{"compound": "yuanjiangite (AuSn)", "system": "uniaxial [0001] strain of -1.5%", "method": "HSE", "density of states within about 0.2 eV of the Fermi level [states/eV per atom]": 0.286, "mean Fermi velocity [10⁵ m/s]": 13.26}